formula, symmetry, case, functional, remark, result
clean Cu(111), -, "SiH2I2 adsorbed, simulation cell cross-section 0.88 nm²", transition-state theory on rev-vdW-DF2//r2SCAN+rVV10, this method missed its lab check on desorption; the adsorbed molecule has a nearly broken bond, Arrhenius Ea for molecular desorption at 250 °C 1.93 eV; log10 k_des (k_des in s⁻¹) for desorption of the intact molecule at 150 °C -6.5; log10 k_des (k_des in s⁻¹) for desorption of the intact molecule at 250 °C -2.1; log10 k_des (k_des in s⁻¹) for desorption of the intact molecule at 350 °C 0.9; log10 k_des (k_des in s⁻¹) for desorption of the intact molecule at 450 °C 3.0
surface reaction Al(acac)Cl2(ads) → AlCl2(ads) + acac(ads) on CoAl(110) with Al/Co termination, -, acac: acetylacetonate, harmonic transition-state theory on rev-vdW-DF2, this method missed its lab check on barriers, "log10 of the forward rate constant in s⁻¹ at 200 °C 4.7; log10 of the forward rate constant in s⁻¹ at 300 °C 6.2; log10 of the forward rate constant in s⁻¹ at 400 °C 7.2; log10 of the reverse rate constant in s⁻¹ at 300 °C, per site at unit coverages 11.1; reactive sticking coefficient at 300 °C (log10) 0.0"
cubic LiCu2Si, Fm-3m, -, PBEsol, not checked against measurements, "ρ₀ × λ, isotropic constant electron mean free path 9.03 ×10⁻¹⁶ Ω m²"
the gas-phase reaction Ir(MeCp)(chd) → Ir(MeCp) + chd, -, "chd: 1,3-cyclohexadiene", optB88-vdW//PBE0-D3(BJ), not checked against measurements, ΔH_rxn at 298 K 435.9 kJ mol⁻¹
non-crystalline SiO2 with 4.1 surface OH groups per square nanometer, -, "reaction O-H* + HfCl4 → O-HfCl3* + HCl at a full inhibitor layer of butyl(dimethylamino)dimethylsilane (bound by SiMe2(nBu)(NMe2) + H* → SiC6H15* + C2H7N; 2.1 per nm²), simulation cell cross-section 1.45 nm²", r2SCAN+rVV10, not checked against measurements; one patch of a glass that a learned potential made; the separated products may be too high; the slab has a lower form, reaction energy between isolated reactants and isolated products 0.08 eV
non-crystalline HfF4, -, "ligand transfer F* + BCl3 → Cl* + BFCl2, which hands Cl to a top Hf atom (originally bonded to 6 F), 1.39 nm^2 surface supercell", r2SCAN+rVV10, not checked against measurements; one site of one small amorphous model, "initial-state adsorption energy E_ads (negative values indicate binding) -0.68 eV; ΔE (separated reactants → separated products) -0.42 eV; energy change from the separated reactants to the products as adsorbed, desorption not included -0.74 eV; E_des of the gaseous product 0.32 eV"
unsupported 8-cation-layer Hf0.5Zr0.5O2 (110) slab cleaved from the tetragonal P42/nmc phase, -, "indexed with a = 3.6 Å, b = 3.6 Å, c = 5.2 Å, alternating Hf/Zr layers, coverage of 2 H2O per 26 Å² surface cell on each side", LDA on r2SCAN+rVV10 geometries, the same calculation in r2SCAN+rVV10 missed its lab check; it may have no barrier to the lower form; only metastable, "γ_surf (mean of both faces, relative to the crystal and free H2O at 0 K) -0.65 J/m2; integral adsorption energy per H2O, starting from the uncovered film (negative for exothermic uptake) -2.238 eV"
NH3⁺ + NbCl5 + 2e⁻ fragmentation channel of gas-phase NbCl5(NH3) under electron impact, -, -, r2SCAN-D4//ωB97X-D3(BJ), not checked against measurements, thermochemical threshold Eth(0 K) 10.98 eV
gas-phase ion-pair formation e⁻ + SiHMe(OEt) → SiMe(OEt)⁺ + H⁻ + e⁻, -, -, ωB97M-V//ωB97X-D3(BJ), not checked against measurements, thermochemical threshold Eth(0 K) 9.19 eV
Ni2Si, Pnma, Si vacancy, RPBE, the same calculation in r2SCAN missed its lab check on diffusion in compounds; a lower path may exist, "a-axis diffusion barrier 1.95 eV; sum of defect formation energy and migration barrier along a, stoichiometric crystal at 300 °C 2.80 eV; activation energy for migration along [001] 2.18 eV; c-axis diffusion activation energy Q, E_f + Em, stoichiometric composition at 300 °C 3.04 eV"
polycrystalline fluorite CoSi2 interconnect line with a 1 nm nonconducting liner, -, "aspect ratio of 2, T = 295 K, totally diffuse walls, grain length matching line width", r2SCAN + a Boltzmann-Landauer line model, "not checked against measurements; some of the line model's inputs missed their lab checks; the comparison may favor copper; the grain boundaries' resistance may not be converged; a grain boundary is taken without spin, though a magnetic state lies lower; the grain boundaries' resistance may depend on the cell", resistance ratio to a Cu line with a 1 nm liner in a 10 nm wide trench 4.79; resistance ratio to a Cu line with a 1 nm liner in a 20 nm wide trench 4.80; resistance ratio to a Cu line with a 1 nm liner in a 50 nm wide trench 4.98
B33 ZrAl, -, "(011) single crystal, transport along [100], fully diffuse surface scattering (p = 0)", r2SCAN + a Boltzmann size-effect model, not checked against measurements; its bulk resistivity comes from a calculation that missed its lab check, "line resistivity at 295 K (5 nm CD, aspect ratio 1) 25.9 uOhm cm; line resistivity at 295 K (10 nm CD, aspect ratio 1) 21.4 uOhm cm; line resistivity at 295 K (20 nm CD, aspect ratio 1) 19.2 uOhm cm"
"oxygen vacancy with incorporated fluorine near the interface of amorphous SiO2 on amorphous InGaZnO4, model 2", -, 2.1 Å into the a-InGaZnO4 from interface 2, r²SCAN, one site in one model; a lower structure may be missing; not checked against measurements, "passivation reaction energy referenced to F2 molecules, with the Fermi level at mid-gap of amorphous InGaZnO4 (negative = exothermic) -3.00 eV; DFT reaction energy of HF passivation with 1/2 H2 by-product, EF at mid-gap in amorphous InGaZnO4 (negative values exothermic) -0.18 eV"
amorphous indium gallium oxide with an atomic In:Ga ratio of 3:1, -, "O atom (bonded to 4 In; 3.44 Å from the defect) at an O vacancy (charge 0; the missing O was bonded to 3 In; nearest metals In at 1.8 Å, In at 2.2 Å, In at 2.3 Å, In at 2.8 Å and Ga at 3.8 Å)", HSE06 on r2SCAN geometries, such values missed their lab check; a learned potential made the glass, ¹⁷O C_Q 3.67 MHz
"amorphous multicomponent oxide with In, Ga and Zn cations in a mole ratio of 1:4:1", -, "O atom (neighbours Ga at 1.85 Å (which has 3 O), In at 2.14 Å (5 O), In at 2.19 Å (6 O); 3.09 Å from the defect) at an O vacancy (charge +1; the missing O was bonded to 3 Ga; nearest metals Ga at 1.6 Å, Ga at 1.8 Å, Ga at 2.4 Å, Ga at 3.6 Å and Ga at 3.7 Å)", r²SCAN, not checked against measurements; a learned potential made the glass; this form is never the stable one in HSE06, oxygen-17 isotropic hyperfine coupling (HFC) -44.1 MHz; principal ¹⁷O hyperfine coupling constant of smallest magnitude -32.1 MHz; principal ¹⁷O hyperfine coupling constant of intermediate magnitude -32.7 MHz; ¹⁷O hyperfine coupling Azz (largest-magnitude principal value) -67.3 MHz
"pair of bare Ru(0001) and, as its reference, amorphous Ta2O5 with 4.7 OH/nm²", -, "initial uptake of bis(ethylcyclopentadienyl)ruthenium with no inhibitor, P_prec = 10 Pa", transition-state theory on optB88-vdW//r2SCAN+rVV10 (no better than guessing on published processes), "r2SCAN+rVV10 missed its lab check on sticking probabilities; first steps on ideal surfaces, not a film's selectivity; one patch of a glass that a learned potential made; the slab has a lower form; this approach missed its lab check on selectivity; uptake on Ru(0001) may be too high", decadic logarithm of the uptake rate ratio r(Ru(0001))/r(Ta2O5) at 350 °C 5.7
gaseous SiHBr, -, name: bromosilylene, B2GP-PLYP-D3(BJ)//ωB97X-D3(BJ), -, vertical IP 9.22 eV; AIE 8.88 eV
cubic InSb, F-43m, "intrinsic stacking fault on (111), ε⊥ = −3% (tension positive), energies as enthalpies at the resulting constant normal stress", HSE06 on r2SCAN geometries, the cell has little or no gap, "electron potential energy discontinuity at the fault, positive if higher on the cation-face side 0.004 eV"
the reaction cyclo[CH(SiH2)CHCHCHCH]* → cyclo[CH(SiH)CHCHCHCH]* + H* on Si-terminated C54-TiSi2(111), -, -, rev-vdW-DF2, not checked against measurements, "surface reaction energy ΔE, each adsorbate in its own cell -0.30 eV"
non-crystalline InGaZnO4 carrying 6.9 OH per nm² of surface, -, "N atom (in C6H17N2OZr; bonded to 2 C and Zr, and to Ga of the surface) of the adsorbed product of the step O-Zr(NEtMe)3* + H2O → O-Zr(NEtMe)2(OH)* + HNEtMe (earlier: Zr(NEtMe)4 binds at O-H and loses NEtMe as HNEtMe), at a coverage of 0.86/nm²", r2SCAN+rVV10, "one small patch, and a learned potential made the glass; the surface is metastable, as it has a lower form; the product may have lower forms", "shortest N–C bond length 1.48 Å; longest N–C bond length 1.49 Å; interatomic distance between bonded N and Zr atoms 2.39 Å; N–Ga(surf) bond length 1.95 Å; height along the surface normal, measured from the adsorbate-free slab's topmost heavy atom 0.3 Å"
"Si-doped InAs (F-43m, 5.6×10²⁰ cm⁻³, 3.12% of As sites substituted)", -, "periodic impurity array (q = 0), undoped r2SCAN+rVV10 latt. params., w/o SOC", TASK on r2SCAN geometries, the same calculation in HSE06 missed its lab check, "theoretical energy gap change due to doping, between the band edges of host character 0.007 eV"
gaseous Ru(allyl)Br, -, name: (allyl)bromoruthenium, binary-encounter-Bethe (BEB) theory on Hartree-Fock orbitals with an ωB97M-V threshold, not checked against measurements; Hartree-Fock's electronic state may differ from DFT's, "σ_ion (total, electron impact, 10 eV) 0.268 Å²; σ_ion (total, electron impact, 12 eV) 1.32 Å²; σ_ion (total, electron impact, 15 eV) 3.45 Å²; σ_ion (total, electron impact, 20 eV) 6.95 Å²; σ_ion (total, electron impact, 30 eV) 11.7 Å²; σ_ion (total, electron impact, 50 eV) 15.5 Å²"
hexagonal AlN, P63mc, "wurtzite, uniaxial compression along [0001], all other stress components relaxed", r²SCAN, -, length of the most stretched Al–N bond at 8.6% compressive strain 1.877 Å; length of the most stretched Al–N bond at 9% compressive strain 1.878 Å; length of the most stretched Al–N bond at 9.5% compressive strain 1.878 Å; length of the most stretched Al–N bond at 10% compressive strain 1.878 Å
non-crystalline HfO2 carrying 6.7 OH per nm² of surface, -, "surface O atom (bonded to Hf, and to Ti of the adsorbate; 0.2 Å above the adsorbate-free surface's top heavy atom) beside intact adsorbed TiCl4, at a coverage of 0.84/nm²", PBEsol ΔSCF on r2SCAN+rVV10 geometries, "its lab check passed, but had no case like this; one small patch, and a learned potential made the glass; a bond of the surface opens", BE(O 1s) relative to E_vac of the surface prior to adsorption (single-line experimental calibration) 534.86 eV; O 1s chemical shift referenced to the substrate's own O 1s line 0.35 eV
reaction Ru(MeCp)* + O* → Ru(cyclo[C(CH2)CHCHCHCH])* + OH* on Ru(0001), -, -, RPBE//rev-vdW-DF2, this method puts whole depositions too far uphill, "surface reaction energy ΔE, each adsorbate in its own cell 1.14 eV"
TaN(001)–amorphous HfO2–TaN(001) junction, -, N atom (bonded to 1 Hf at 2.08 Å and 4 Ta at 2.13 to 2.27 Å; 0.7 Å outside the electrode's outer plane) in a stack, PBEsol ΔSCF on r2SCAN geometries, atoms' shifts narrowly missed their lab check; one small model of the interface, "N 1s binding energy relative to the Fermi level, calibrated to one measured line 397.51 eV; N 1s BE shift vs. the electrode-interior average -0.65 eV; initial-state contribution to the N 1s core-level shift relative to the mean line inside the electrode -0.86 eV; N 1s BE shift due to final-state effects, relative to the mean BE inside the electrode 0.21 eV"
As substituting for Si at the Σ19 (331)[1-10] symmetric tilt grain boundary in diamond-cubic Si, -, "most stable site, charge +1, one solute atom per 0.97 nm²", r²SCAN, no finite-size charge correction, minimum As-Si distance from the solute 2.35 Å; volume of the Voronoi polyhedron around the As solute 20.2 Å3
oxygen vacancy with incorporated nitrogen near the interface between amorphous HfO2 and the amorphous InGaZn4O7 beneath it, -, 0.2 Å into the a-HfO2 from interface 1, HSE06, one site in one model, "integrated spin density in charge state +2 1 μB; distance from the N atom to its nearest bonded neighbor, O, in the +2 charge state 1.366 Å; IAO charge of the N atom, charge state +2 -0.51 e; largest Hirshfeld atomic magnetic moment, on N, in charge state +2 0.59 μB"
Si–N bond cleavage in Si(NH2)2(OH)-N(SiH3)2 (silicon nitride cluster model) via acid hydrolysis with aqueous H3O⁺, -, "with 3 extra explicit water molecules and 1 M etchant, via an associative route", ωB97M-V/SMD//B3LYP-D4, this method missed its lab check, "Gibbs energy of the third reaction intermediate (adduct) minus the summed Gibbs energies of the individual reactants at 25 °C -33.7 kJ mol⁻¹; fourth transition-state free energy with respect to infinitely separated reactants (3 hydrogen transfers, 25 °C) 10.5 kJ mol⁻¹; free energy of the adduct INT4 relative to the isolated reactants at 25 °C -43.6 kJ mol⁻¹; free energy of TS5 (Si-N bond breaking) at 25 °C with respect to the separated reactants -34.6 kJ mol⁻¹; ΔG(separated reactants → product complex) at 25 °C -95.7 kJ mol⁻¹"
gas-phase reaction SiH2(NHtBu)2 + HF → SiHF(NHtBu)2 + H2, -, -, transition-state theory on ωB97M-V//PBE0-D3(BJ), not checked against measurements; the barrier from the reactants' complex may be much higher, log10 of the rate per molecule in s⁻¹ at a co-reactant partial pressure of 100 Pa and 200 °C -9.2; log10 of the rate per molecule in s⁻¹ at a co-reactant partial pressure of 100 Pa and 300 °C -7.2; log10 of the rate per molecule in s⁻¹ at a co-reactant partial pressure of 100 Pa and 400 °C -5.7
"fluorinated β-Ga2O3(010), with 2.9 terminal F and 8.7 bridging F per nm²", -, surface Ga atom (bonded to 2 O and 3 F; 1.2 Å below the surface's top heavy atom; one of 4 alike), PBEsol ΔSCF on r2SCAN+rVV10 geometries, "its lab check passed, but had no case like this; the surface is metastable, as it has a lower form; its calibration, in a metal, may not carry over", "Ga 2p3/2 BE (vs. E_vac, one-point calibration to experiment) 1125.27 eV"
the gas-phase dissociative ionization e⁻ + Ru(EtCp)(CO)2 → Ru(EtCp)(CO)⁺ + CO + 2 e⁻, -, -, r2SCAN-D4//ωB97X-D3(BJ), not checked against measurements, thermochemical threshold Eth(0 K) 8.95 eV